Q: What does PBEsol give for Y substituting for Ba in Ba2ZnAl7 (P-4m2) (1 in 8)?
A: The energy of substitution is 0.06 eV.

Task: estimate the optB86b-vdW result for Ir substituting for Cu in Cu3N (Pm-3m) (1 in 24) (remark: doubtful: it includes the strain energy of another functional's geometry).
Answer: energy of substitution 1.80 eV

Task: estimate the PET-OMAD-S (machine-learned potential) result for the Al_Sn defect in SnGe4 (C2/m) (sublattice concentration 1/6).
Answer: energy of substitution -0.09 eV

Q: What does LDA give for the Bi_Te defect in GaAlTeS (P3m1) (sublattice concentration 1/9) (remark: doubtful: it includes the strain energy of another functional's geometry)?
A: The energy of substitution is 1.35 eV.

Task: estimate the HSE06 result for the Mo_Lu defect in M'-type lutetium tantalate (sublattice concentration 1/4) (remark: doubtful: it includes the strain energy of another functional's geometry).
Answer: energy of substitution 5.72 eV

Task: estimate the rVV10 result for O substituting for F (site 3 of 3) in Ge2ZrF8 (C2/m) (1 in 32) (remark: doubtful: the cells may differ in a second way, such as a distortion that only some of them made, so their differences needn't come from the stated change).
Answer: energy of substitution 2.44 eV

Task: estimate the HSE06 result for a vanadium atom occupying a Ta lattice site in β-lithium orthotantalate (sublattice concentration 1/4) (remark: doubtful: it includes the strain energy of another functional's geometry).
Answer: energy of substitution 1.97 eV

Task: estimate the PBEsol result for the W_Sn defect in RuSn2 (I4/mcm) (sublattice concentration 1/16).
Answer: energy of substitution 1.93 eV

Task: estimate the HSE06 result for Zr substituting for Y in YAu8Al2 (C2/m) (1 in 4).
Answer: energy of substitution 1.43 eV

Task: estimate the r2SCAN result for Ga substituting for Si (site 2 of 2) in Hf3Si3N8 (C2) (1 in 6).
Answer: energy of substitution 1.96 eV

Task: estimate the PBEsol result for the Bi_Te defect (site 2 of 3) in Zn2SeTe (Cm) (sublattice concentration 1/9) (remark: doubtful).
Answer: energy of substitution 1.87 eV

Q: What does r2SCAN give for Zr substituting for Mn in MnGaGe (P4/nmm) (1 in 8)?
A: The energy of substitution is -0.36 eV.